r²SCAN gives SrB₄S₇ (110) (space group Pmn2₁) (terminated by S over Sr, from the bulk band edges) an ionization energy of 5.69 eV.
PBE0 predicts that the La_{Zr}-Y_{Hf} associate in ordered Hf₀.₅Zr₀.₅O₂ (space group Pc) (chemically ordered alloy) (remark: the host may rearrange around La_Zr–Y_Hf(+2); the host may rearrange around La_Zr(+1); the host may rearrange around Y_Hf(+1)) has a binding energy of the complex for (La_{Zr}–Y_{Hf})⁺² formed from La_{Zr}⁺¹ + Y_{Hf}⁺¹ (> 0 is attractive) of 0.85 eV.
r²SCAN predicts that the (001) face of ZrRh intermetallic (space group Pnma) (terminated by Zr over Rh) has a work function φ of 3.87 eV.
r²SCAN gives the (201̄) face of tantalum selenide Ta₅Se₈ (space group C2/m) (terminated by Ta over Se and, on the other side, terminated by Se over 2 Se) an average surface formation energy of 0.76 J/m² and an average isotropic surface stress (positive = tensile) of -0.6 N/m.
r²SCAN predicts that the (010) face of zinc vanadium oxide ZnVO₃ (space group P1̄) (terminated by O over VO, from the bulk band edges) has a conduction band minimum below the vacuum level of 4.63 eV.
r²SCAN+U gives gamma-Ni₂SiO₄ (100) (terminated by half a layer of Ni₂O₄ over Si, Ni₂O₄, Si, Ni₂O₄, Si, Ni₂O₄ and Si, from the bulk band edges) an ionization energy of 7.42 eV.
r²SCAN with HSE06 band edges gives the point defect Alᵢ in lithium aluminum germanide LiAlGe (space group F4̄3m) (at the allowed chemical potentials that minimize its formation energy) (remark: further charges may be stable) an E_form (EF at midgap) of 2.31 eV.
r²SCAN gives Ti and Zr on each other's sites in Zr3Ti2Ga3 (space group P63/mcm) (charge: 0) a defect formation energy E_form of a closely spaced antisite pair of 0.52 eV.
r²SCAN+rVV10 predicts that PdB₂S₄O₁₆ (space group P1̄) has a layer thickness between outermost atomic planes of 5.42 angstrom, a d_interlayer (bulk) of 5.16 angstrom and a closest interlayer contact distance of 2.79 angstrom.
r²SCAN with HSE06 band edges gives the point defect F_{O} in 3R-LaCuO₂ a number of unpaired electrons in the +1 charge state of 0.00, a number of unpaired electrons in the 0 charge state of 1 and a number of unpaired electrons in the -1 charge state of 0.00.
r²SCAN with HSE06 band edges predicts that the point defect V_{P} in magnesium phosphide Mg₃P₂ (space group Ia3̄) (8a (0, 0, 0), allowed μi giving the lowest defect ΔHf) has a charge-state +3 formation energy (EF at the VB maximum) of -1.20 eV, a charge-state +2 formation energy (EF at the VB maximum) of -0.73 eV, a charge-state +1 formation energy (EF at the VB maximum) of -0.01 eV, a charge-state 0 formation energy (EF at the VB maximum) of 2.15 eV and a charge-state -1 formation energy (EF at the VB maximum) of 4.68 eV.
r²SCAN gives thenardite-type Ag₂SO₄ (010) (terminated by 2 O over Ag) a surface energy of 0.39 J/m².
r²SCAN gives BaMg2O3 (space group Immm) an E_f of -2.85 eV atom⁻¹.
r²SCAN+U gives the (001) face of calcium aluminum molybdenum oxide Ca₂AlMoO₆ (space group P2₁/c) (terminated by Ca₂O₂ over 2 O, from the bulk band edges) an ionization energy of 3.11 eV.
HSE06 gives the Hf_{Zr}-Fᵢ associate in monoclinic ZrO₂ (remark: Hf_Zr–F_i can rearrange into a lower defect; shallow levels aren't counted) a lowest stable net charge of -1 e.
r²SCAN predicts that a random alloy of Co2FeGa0.25Si0.75 (space group Fm-3m) has an E_f of -0.39 eV atom⁻¹.